{"compound": "unsupported (112) thin film of I41/amd anatase TiO2 with a thickness of 6 metal-atom layers", "system": "double-sided HF adsorption, 3 per side per 29 Å² cell", "method": "r2SCAN on r2SCAN+rVV10 geometries", "remark": "not checked against measurements; these methods wrongly put other TiO2 phases below rutile", "ΔE vs. bulk rutile (P42/mnm) + free HF at 0 K [meV per cation]": -372.4, "ΔE_bulk of the parent crystal vs. rutile (P42/mnm) [meV per cation]": -42.5}